Q: What does a mean-field microkinetic model on r2SCAN+rVV10//rev-vdW-DF2 (worse than guessing on published processes) give for thermal ALD of Ru on Ru(10-11) from Ru(EtCp)2, then N2H4 (doses: 10 Pa for 2 s then 100 Pa for 10 s, with 5 s purges) (remark: this model missed its lab check; the model has no sink for the precursor's carbon, so any that stays limits growth; self-limited growth)?
A: The net Ru growth per cycle (400 °C) is 0.67 atoms/nm².